According to LDA, a V_Mg^{×} center in MgZn2As2P4 (space group P-42m) (36-atom host supercell, chemical potentials taken from the elemental phases) has a formation energy of 2.02 eV. According to r2SCAN, SrMgSnZrO6 (space group I-4) has a CBM effective mass of 0.39 m_0.